Simulation summary

When BiSb7S12 in Pm, #6 is calculated with TPSS (remark: doubtful: it includes the strain energy of another functional's geometry), the alloy formation enthalpy from the Pnma parent compounds Sb2S3 and Bi2S3 is 2.669 meV/atom.

When Bi7SbS12 in Pm, #6 is calculated with PBEsol+D3(BJ) (remark: doubtful: it includes the strain energy of another functional's geometry), the alloy formation enthalpy from the Pnma parent compounds Sb2S3 and Bi2S3 is 0.244 meV/atom.